Calculations on YNi2Ge2 (space group I4/mmm) (r2SCAN structure) with r²SCAN+SOC + Boltzmann transport with a constant mean free path (remark: not checked against measurements) yield an orbital magnetoresistance with the field perpendicular to the current (three-axis average, field × mean free path = 100 T nm) of 0.85 %, an orbital magnetoresistance with the field perpendicular to the current (three-axis average, field × mean free path = 1000 T nm) of 20 %, a longitudinal orbital MR (three-axis average, field × mean free path = 100 T nm) of 0.40 % and a longitudinal orbital MR (three-axis average, field × mean free path = 1000 T nm) of 8.8 %.

With HSE, we obtain for interstitial H near the interface in model 2 of a-SiO$_{2}$ on a-InGaZnO$_{4}$ (within amorphous SiO$_{2}$, 0.4 Å off interface 2, attached to 1 O in charge state q = +1, to 1 Zn in charge state q = -1) (remark: one site in one model; a metastable level; the H stays a proton, with its electrons on the stack's own atoms; its depth differs with its charge; this method missed its lab check; includes rebonding) an energy of the vertical -1 → 0 charge transition level measured from the valence band edge of amorphous InGaZnO$_{4}$ of 0.10 eV, a relaxation energy after the vertical transition from charge -1 to 0 of 2.04 eV and a mass-weighted structural difference between the equilibrium geometries in charge states 0 and -1 of 11.8 amu^½ Å.

Calculations on Nb-doped 2H-WSe$_{2}$ (P63/mmc) with 4.17% of W sites substituted (6.7×10²⁰ cm⁻³) (periodically doped bulk layered solid, neutral dopants, cell held at the pristine r2SCAN+rVV10 size and shape, no spin-orbit interaction) with r²SCAN on r²SCAN+rVV10 geometries (remark: the same calculation in HSE06 missed its lab check) yield a computed change in E$_{g}$ on adding as many holes to the undoped host in jellium of 0.008 eV.

Calculations on aqueous-phase [IrCl₅(H₂O)]− (octahedral, S = 1/2) with B3LYP-D4/C-PCM with no outer waters yield a minimum iridium-to-chlorine bond distance of 2.338 Å, a largest iridium–chlorine bond distance of 2.347 Å and a r(Ir–O$_{water}$) of 2.146 Å.

Calculations on Mg at the Al position (Mg$_{\mathrm{Al}}$) in scandium trialuminide (Al$_{3}$Sc) (space group Pm$\bar{3}$m, No. 221) (chemical potentials bounded by the elemental phases or spontaneous vacancy formation, competing compounds not considered) with optB86b-vdW on r²SCAN geometries (remark: not checked against measurements) yield a solution energy of Mg under Al-rich conditions, relative to bulk Mg of 0.46 eV and a solution energy of Mg under Sc-rich conditions, relative to bulk Mg of -0.18 eV.

Calculations on substitutional Ga on the Al sublattice at an anti-phase boundary on (112) in nickel monoaluminide (NiAl) (space group Pm$\bar{3}$m, No. 221) (R = 1/2[11$\bar{1}$]) with PBEsol on r²SCAN geometries (remark: not checked against measurements) yield a segregation energy at the site closest to the fault plane (negative = bound) of -0.133 eV.

Calculations on the reaction [C2H3O]* + Hf(NMe2)4 → NMe2* + [C2H3O]Hf(NMe2)3* (Hf(NMe2)4 = tetrakis(dimethylamido)hafnium) at a full inhibitor layer of acetic acid (bound by AcOH → C2H3O* + O* + ½ H2; 3.9 per nm²) on clean (110) facet of Mo (1.54 nm² supercell, gas pressure 10 Pa) with transition-state theory on rev-vdW-DF2//r²SCAN+rVV10 (remark: not checked against measurements; the product can fall back, so it assumes a further step that takes 1 s; with estimated vibrations) yield a log10 of the site-normalised net rate (s⁻¹) at 150 °C, parallel reactions not considered of -14.8, a log10 of the site-normalised net rate (s⁻¹) at 250 °C, parallel reactions not considered of -15.7 and a log10 of the site-normalised net rate (s⁻¹) at 350 °C, parallel reactions not considered of -16.2.

Calculations on MoOBr$_{3}$(ads) → MoBr$_{3}$(ads) + O(ads) on tetragonal MoSi$_{2}$(110) (Mo/Si termination) with r²SCAN+rVV10//rev-vdW-DF2 (remark: this method puts whole depositions too far uphill) yield an energy of reaction with all species adsorbed separately of 0.29 eV.